First-principles data

Mg2GeSiO6 in P21/c, (010) surface, 7.6 Å film by HSE06 => EA 3.0 eV
InSbS in Cm, 2D sheet, 1 layer by LDA (remark: doubtful) => EA 5.4 eV
RbCrVCl6 in P312, (11-20) surface, 9.3 Å film by r2SCAN => EA 5.2 eV
CdHg<sub>2</sub>SeTe<sub>2</sub> (100) in Cmc2<sub>1</sub>, 6.7 Å film by HISS+SOC => EA 3.9 eV